Computed values

When an O atom (bonded to 3 In and 1 Ga at 1.91 to 2.23 Å) in InGaZnO₄ quenched into the amorphous state at 3 K ps⁻¹ (sample 2, generated by quenching, no defect introduced) is calculated with HSE06 on r²SCAN geometries (remark: such values missed their lab check; a learned potential made the glass), the C_Q (e²qQ/h) of ¹⁷O is -2.42 MHz.